{"compound": "chromium gallium carbide", "space_group": "P6_3/mmc", "method": "BEEF-vdW", "remark": "in its own antiferromagnetic order", "net magnetization [Bohr magnetons per atom]": 0.00}